Computed values

Mg2CdZn3O6 (space group P3m1), silver incorporated on the zinc sublattice (site 1 of 3), 1 out of 9 | DFT (PBEsol) | lattice constant a: 3.311 Å | lattice constant c: 16.04 Å | mean distance from the doped site to its 4 nearest neighbours: 2.237 Å | change in volume per atom: 1.286 %
ZnTe (space group F-43m), Al substituting for Zn, 1 in 16 | DFT (PBE) (remark: doubtful) | net spin moment of the cell: 0.125 μB | largest spin moment on one atom: 0.011 μB
SnPtS4 (space group P2/m), 2D sheet, 1 ML | PET-MAD-S 1.6+D3(BJ) (machine-learned potential) | cleavage energy: 0.38 J/m²
Al12As9SbP2 (space group Pm) | DFT (PBE) | mean distance from Sb to its 4 nearest neighbours: 2.624 Å | mean distance from P to its 4 nearest neighbours: 2.413 Å